Formula, Symmetry, Case, Functional, Magnetic moment [μB/atom]
FePt2Au, P4/mmm, "(110) surface, 7.8 Å film", r²SCAN, 1.03